Calculated properties

DFT (r2SCAN) predicts that TiFeSi2 (space group Pbam) (no spin) has a heat of formation of -0.55 eV atom⁻¹.
DFT (r2SCAN) gives BaCa3Cu4N4 (space group P-42m) a heat of formation of -0.56 eV atom⁻¹.
r2SCAN+rVV10 predicts that RhZn₆GaSb₈ (space group P1) has a magnetic moment of 0.00 μB per atom.
DFT (r2SCAN) gives the (001) surface of KLa3S2F6 (space group P4mm) (remark: may be polar) a surface energy γ of 0.58 J m-2.
hybrid DFT (HSE06) predicts that Na2Al2SnAs4 (space group P-421m) has a calculated direct band gap of 0.24 eV.
DFT-PBEsol gives TiPt₅Si (space group P4/mmm) a magnetic moment of 0.00 μB per atom.
DFT (r2SCAN) gives the (210) facet of Ba₃HfNb₄O₁₅ (space group P4bm) a surface energy γ of 1.05 J m-2.
hybrid DFT (HSE06) predicts that TiV4MoO9 (space group P-3) has a largest site-resolved magnetic moment of 1.76 Bohr magnetons, a μ0M of 0.00 T and an energy gain of the FM state over the most stable alternative spin configuration of -145 meV per magnetic atom.
DFT (r2SCAN) predicts that TaAu₂ (space group I4/mmm) has a volume per atom of 17.6 Å³ per atom.
DFT (r2SCAN) gives MgHf₃N₄ (space group I4/mmm) (remark: 92% if the elements aren't told apart) a percentage of total facet area from the dominant form in the equilibrium morphology of 58 %.
r2SCAN+U predicts that ordered Cs₀.₅Rb₁.₅MgVF₆ (space group P6₃/mmc) has a mean surface energy of the equilibrium morphology of 0.40 J m-2, a percentage of total facet area from the dominant form in the equilibrium morphology of 67 %, an equilibrium crystal shape (ECS) flatness of 1, an elongation of the Wulff shape of 2.63, an equilibrium morphology sphericity of 0.84 and a formation energy of a 5-nanometer particle of -3.208 eV atom⁻¹.
DFT (r2SCAN) gives Lu₂Hf₃Si₄ (space group Pnma) an elastic shear modulus of 77 GPa and a Young's modulus of 193 GPa.